r2SCAN+rVV10 gives the band of the rock of CH2 bonded to C and Si (the higher in wavenumber of 2 such; one mode per cell) at the reacting site after the step O-H* + Si(nPr)(OMe)3 → O-Si(nPr)(OMe)2* + MeOH on SiO2 (amorphous, surface OH: 4.1 nm⁻²) (A_cell = 1.5 nm²) (remark: such values missed their lab check in r2SCAN+rVV10; one small patch, and a learned potential made the glass; the product may have lower forms) a harmonic wavenumber of 824 cm^-1.